Computed values

Formula	Symmetry	Functional	Shear modulus [GPa]	Young's modulus (Y) [GPa]
Ba2IrO5	Pnma	r2SCAN+rVV10	52	133
ZnSiAsP	Cc	DFT-r2SCAN	54	134
Mn3Fe9Co	P1	DFT-r2SCAN	71	180
Sc8Ti9PtB36	R-3m	DFT-r2SCAN	215	490